* CrNiGe [Cmcm], neutral Ni vacancy, 24-atom cell: GGA-PBEsol density of states within about 0.4 eV of the Fermi energy 0.683 states/eV per atom, total magnetic moment per cell 0.000 μB, maximum atom-resolved spin moment 2.358 μB
* TiWCo4 [P-6m2], Sc substituting for Ti, 1 in 6: r2SCAN+rVV10 (remark: doubtful: it includes the strain energy of another functional's geometry) substitution energy E_sub 0.27 eV
* monoclinic CdZn6O7 [C2, #5], neutral missing O atom (site 2 of 4), supercell size: 28 atoms: GGA-PBEsol calculated widest gap in the density of states around E_F 1.378 eV, calculated energy of the lowest unoccupied state relative to the highest occupied state 1.378 eV
* trigonal Pb2CdS3 [P-3m1, #164], Br incorporated on the S sublattice (next to 3 Cd and 3 Pb), sublattice concentration 1/27: AM05 (remark: doubtful: it includes the strain energy of another functional's geometry) substitution energy E_sub 0.17 eV